Within r²SCAN-D4//ωB97X-D3(BJ), the gas-phase dissociative ionization e⁻ + disilazane → SiH3NH⁺ (rearranged) + SiH3 + 2 e⁻ (remark: not checked against measurements) is found to have a thermodynamic threshold (T = 0 K) of 10.31 eV.